Simulation summary

Formula & Space group & Case & Functional & Remark & Result \\
\hline
C$_6$Hf$_5$Ti & P$\bar{3}$m1 & - & DFT-PBEsol & - & density of states within about 0.4 eV of the Fermi level 0.155 states/eV per atom \\
La4Te7 & Cmm2 & - & BEEF-vdW & - & density of states within about 0.4 eV of the Fermi level 0.188 states/eV per atom \\
C$_4$Hf$_8$N & R$\bar{3}$m & bismuth on the hafnium site (3-fold site), substituted fraction x = 1/16 & AM05 & - & density of states within about 0.4 eV of the Fermi level 0.416 states/eV per atom \\
Ag$_2$Au$_3$ & I4/mmm & neutral vacancy on the gold sublattice (next to 4 Ag and 8 Au), 25-atom supercell & hybrid DFT (HSE06) & - & density of states within about 0.4 eV of the Fermi level 0.219 states/eV per atom \\
Ag$_2$F$_8$InNi & P2/m & neutral vacancy on the silver sublattice, 24-atom supercell & rVV10 & - & density of states within about 0.4 eV of the Fermi level 0.488 states/eV per atom; spin polarisation near the Fermi level 18.98 %; net spin moment of the cell 1.034 μB; largest spin moment on one atom 1.061 μB \\
LaPt4Zn & Cmmm & Al substituting for Zn, 1 in 6 & DFT (r2SCAN) & - & density of states within about 0.4 eV of the Fermi level 0.381 states/eV per atom \\
C$_3$Si$_4$Sn$_3$ & Cm & neutral vacancy on the silicon sublattice (next to 3 Si), 30-atom supercell & hybrid DFT (HSE06) & - & density of states within about 0.4 eV of the Fermi level 0.162 states/eV per atom \\
Ti2Sn3Se10 & P-1 & - & rVV10 & - & density of states within about 0.4 eV of the Fermi level 0.420 states/eV per atom \\
CsCu$_4$S$_3$ & P4/mmm & chlorine on the sulfur site (8-fold site), Cl doping level: 16.7% & DFT (r2SCAN) & doubtful: the average over energy may be far from the value at the Fermi level itself, and can even change the other way & density of states within about 0.4 eV of the Fermi level 0.406 states/eV per atom \\
AuNiZn$_6$ & P4/mmm & neutral vacancy on the zinc sublattice (next to 4 Ni and 8 Zn), 32-atom supercell & DFT-PBEsol & - & density of states within about 0.4 eV of the Fermi level 0.288 states/eV per atom \\
Nb$_5$Ta & F$\bar{4}$3m & - & LDA (VWN) & - & density of states within about 0.4 eV of the Fermi level 1.017 states/eV per atom \\
Al$_2$CSc$_4$SiZr$_2$ & I4/mmm & - & DFT (LDA) & - & density of states within about 0.4 eV of the Fermi level 0.486 states/eV per atom; highest zone-centre vibration of the computed cell 607.2 cm⁻¹ \\